Calculations on 2H-molybdenum diselenide (at a (0001) biaxial strain of +3.6%) with hybrid DFT (HSE06) yield a calculated width of the largest electronic gap close to EF of 1.160 eV and a calculated energy of the lowest unoccupied state relative to the highest occupied state of 1.160 eV. As measured, unstrained MoSe2 (layer-type, P63/mmc) has a band gap of 1.1 eV.
Calculations on zinc-blende tin carbide with HSEsol yield a calculated width of the largest electronic gap close to EF of 1.451 eV and a calculated energy of the lowest unoccupied state relative to the highest occupied state of 1.451 eV.